DFT results

monoclinic Sn₃GeSi₂N₈ [No. 6] was studied in MACE-MPA-0 (machine-learned potential), where its lowest zone-center optical phonon frequency (negative if imaginary) equals -69.81 cm^-1.
vacancy-ordered double perovskite Cs₂TeCl₆ [No. 225] (biaxially strained by -1% in the (001) plane) was studied in DFT (PBEsol), where its lowest zone-center optical phonon frequency (negative if imaginary) equals 43.48 cm^-1, its relative permittivity ε_r (electronic contribution, averaged over directions) equals 3.442, its polarization-averaged long-wavelength refractive index equals 1.855 and its extraordinary minus ordinary refractive index equals -0.001.